Computed values

TiTe2 [R3m, No. 160] by rev-vdW-DF2 -> formation energy per atom -0.61 eV per atom; vs experimental value: TiTe2 (P-3m1): formation enthalpy = -50.9 kcal/mol, or -0.736 eV/atom
Ga4Te3Se [P3m1, No. 156], +2% axial strain in the [0001] direction by DFT (r2SCAN) -> directionally averaged hole effective mass (harmonic mean) 0.308 m_e
YAgTe2 [P-421m], +2% uniaxial strain along [110] by MACE-MPA-0 (machine-learned potential) -> mean atomic volume 30.3 Å3/atom
ZrTi2Si2Ge [Cmmm, No. 65] by PET-OMat-S (machine-learned potential) -> mean atomic volume 16.4 Å3/atom
ReSSe, 2D sheet by PET-OMat-S (machine-learned potential) -> average in-plane Young's modulus Y2D 45.37 N/m
SiSn [P6_3/mmc, No. 194] by MS2 (remark: doubtful: it includes the strain energy of another functional's geometry) -> relative total energy (Cm phase taken as zero) 88.79 meV atom⁻¹
Sr2N [R-3m, No. 166] by DFT (LDA) -> mean atomic volume 26.8 Å3/atom
WMo2ReS8 [Pmm2, No. 25], +0.75% axial strain in the [001] direction by optB88-vdW -> density of states N(E) averaged over approximately EF ± 0.4 eV 0.245 states/eV per atom, strain energy 0.549 meV atom⁻¹, uniaxial tensile stress (negative in compression) 1.256 GPa
Cu4CdZnSn2S8 [P-42m, No. 111], +1% biaxial strain parallel to (001) by hybrid DFT (HSE06) -> theoretical minimum vertical band gap 1.063 eV
Cd3HgS2Se2 [Pmm2, No. 25], +1.5% biaxial strain parallel to (100) by PBE+D3(BJ) (remark: doubtful: the gap is so narrow that the bands may be inverted) -> directionally averaged hole effective mass (harmonic mean) 0.110 m_e
BaCu3O4 [Cmmm, No. 65] by PBE+D3 -> density of states N(E) averaged over approximately EF ± 0.2 eV 0.371 states/eV per atom
HfPt3Te8 [C2/m, No. 12] by PBE+D3(BJ) -> mean atomic volume 25.9 Å3/atom
Ru7Ni [Im-3m, No. 229] by PET-OMat-S (machine-learned potential) (remark: without LO-TO splitting) -> top zone-centre optical mode 212 cm-1
Ga3AlAs4 [Pmm2, No. 25] by DFT (PBE) -> mean atomic volume 23.9 Å3/atom
Na2NbNO6 [R32, No. 155], at 5 GPa by SevenNet-l3i5 (machine-learned potential) -> mean atomic volume 12.9 Å3/atom
Pb2ZrTiO6 [Pmm2, No. 25], -4.5% axial strain in the [010] direction by SevenNet-0 (machine-learned potential) -> mean atomic volume 14.8 Å3/atom
Y2HgZrO6 [P21/c] by DFT (PBEsol) -> conduction-band effective mass 1.09 m_e
CrMnPAs [P3m1, No. 156] by DFT (PBEsol) -> mean atomic volume 13.7 Å3/atom
HfMo3N4 [P2/m], +4.5% shear strain between [001] and [010] by DFT (r2SCAN) -> mean nearest-neighbor separation 2.158 Å, minimum first-shell coordination distance d_min of Mo 2.154 Å, longest Mo–neighbour distance in the first coordination sphere 2.257 Å
HfSi2N4 [R3m, No. 160] by DFT (r2SCAN) -> orientationally averaged electronic relative permittivity εr,∞ 6.580
In3Al2GaSe4Te2, 2D sheet by DFT (PBEsol) -> conduction-band effective mass 0.21 m_e
Ba3Pb3Ta4S16 [C2/m, No. 12] by DFT (PBE) -> theoretical energy gap 1.83 eV
hexagonal Co2Ge, at 2 GPa by PET-MAD-S 1.6 (machine-learned potential) -> mean atomic volume 11.0 Å3/atom
LiScNiF6 [P321, No. 150] by PBE+U -> maximum spin magnetic moment on a single atom 1.850 Bohr magnetons